Simulation summary

Within optB88-vdW, La4Se3Sn in I4/mmm, no. 139 (uniaxial ε_[100] = +1.6%, ε⊥ = 0) is found to have a density of states within about 0.2 eV of the Fermi level of 0.503 states/eV per atom.
Within hybrid DFT (HSE06), InRuZr2 in P4/mmm, no. 123 is found to have a density of states within about 0.2 eV of the Fermi level of 0.622 states/eV per atom and a mean Fermi velocity of 3.304 10⁵ m/s.
Se3Ta2 in P21/m, no. 11 (under biaxial strain of -1.2% in the (100) plane) was studied in DFT-PBEsol, where its density of states within about 0.2 eV of the Fermi level equals 0.357 states/eV per atom, its energy relative to the unstrained cell equals 3.434 meV/atom and its mean in-plane stress, positive in tension equals -2.438 GPa.
IrCuZn4Si2 in P-6m2 was studied in mBEEF, where its density of states within about 0.2 eV of the Fermi level equals 0.262 states/eV per atom.
Within vdW-DF3-opt1, AlCaF6 in Fm-3m, no. 225 (-0.75% [111] uniaxial strain) is found to have a density of states within about 0.2 eV of the Fermi level of 1.356 states/eV per atom, an energy relative to the unstrained cell of 0.049 meV/atom and a uniaxial stress, positive in tension of -0.131 GPa.
AlNbNiRu in I-4m2, no. 119 was studied in DFT (LDA), where its density of states within about 0.2 eV of the Fermi level equals 0.643 states/eV per atom and its mean Fermi velocity equals 2.347 10⁵ m/s.
Within BEEF-vdW, MoS2Se2V in P3m1, no. 156 (P = 4 GPa) is found to have a density of states within about 0.2 eV of the Fermi level of 0.258 states/eV per atom, a spin polarisation near the Fermi level of -52.91 % and a largest spin moment on one atom of 0.815 μB.
Within rSCAN, V5W3 in Cmmm, no. 65 is found to have a density of states within about 0.2 eV of the Fermi level of 1.095 states/eV per atom.